First-principles data

Q: What does HSE give for Cs<sub>2</sub>PtI<sub>2</sub>Br<sub>2</sub> (space group Pmm2)?
A: The volume per atom is 48.1 Å^3/atom.